First-principles data

the gas-phase dissociative electron attachment e⁻ + SnI4 → SnI3 + I⁻
functional: B2GP-PLYP-D3(BJ)//ωB97X-D3(BJ)
remark: not checked against measurements
thermochemical threshold energy at 0 K: -0.62 eV

amorphous SiO2 surface bearing 4.1 OH groups per nm², reaction [C4H10O3P]* + Mo(CO)6 → [C4H10O3P]Mo(CO)5* + CO at a full inhibitor layer of butylphosphonic acid (bound by BuPO3H2 + OH* → PC4H10O3* + H2O; 3.4 per nm²), 1.45 nm² periodic slab model
functional: optB88-vdW//r²SCAN+rVV10
remark: not checked against measurements; one patch of a glass that a learned potential made; the slab has a lower form
reaction energy (from the separated reactants to the adsorbed products): 0.29 eV

InGaZnO4 (P2/m), N on O's site next to Si on Ga's site, Ga and Zn ordered in rows, charge 0, C1 symmetry
functional: RPBE at r²SCAN's lattice
mean distance from Si to 3 O neighbours (for the defect's Si): 1.681 Å
bond length N-Si (at the defect): 1.703 Å

Ta (Im-3m), under [110] uniaxial tensile stress
functional: r2SCAN
remark: past the first instability in r2SCAN
true tensile stress (at 25% tensile strain): 32.4 GPa
true tensile stress (at 27.5% tensile strain): 33.8 GPa
true tensile stress (at 30% tensile strain): 34.8 GPa
true tensile stress (at 32.5% tensile strain): 35.4 GPa
true tensile stress (at 35% tensile strain): 35.6 GPa
true tensile stress (at 37.5% tensile strain): 35.3 GPa

OH/H-terminated Ge(100)-(2×1) (one of each per dimer, all OH on the same side of the dimer row), C atom (in C9H24HfN3; bonded to 2 H, N and C; one of 3 alike) of the adsorbed product of the step O-H* + Hf(NEtMe)4 → O-Hf(NEtMe)3* + HNEtMe, θ = 0.78 nm⁻²
functional: HSE06 ΔSCF on r²SCAN+rVV10 geometries
remark: not checked against measurements; the product may have lower forms
core-level C 1s binding-energy shift (relative to C bonded to 2 H, N and C in gaseous Hf(NEtMe)4): -0.56 eV

polar orthorhombic (Pca21) HfO2 with Al on 6.25% of the cation sites and compensating vacancies on 1.56% of the O sites, (001) film at -3% biaxial strain, one quasi-random Hf30Al2O63 cell, uniform polarization reversal with the polar and spacer layers swapping roles
functional: r²SCAN+rVV10
mean travel of the anions relative to the cations: 0.526 Å
effective charge of an anion over its travel: -2.05 e

an isolated pair of neutral Si and Fe atoms, lowest electronic state found, relative to the separate atoms
functional: scalar-relativistic LDA
remark: not checked against measurements
interaction energy (1.8 Å apart): -3.325 eV
interaction energy (2 Å apart): -3.986 eV

N_O defect in a-In-Ga-O (In/Ga = 2/1), O site, first coordination shell in the undefected structure: 2 Ga (1.86, 1.94 Å) + 1 In (2.26 Å)
functional: r2SCAN
remark: a learned potential made the glass; not checked against measurements, and a related check on crystals missed; a single hole may be bound too weakly; one site in one model
transition level below conduction band (+1/0): 0.12 eV
transition level below conduction band (0/-1): 0.60 eV
transition level above valence band (+1/0): 1.25 eV
transition level above valence band (0/-1): 0.78 eV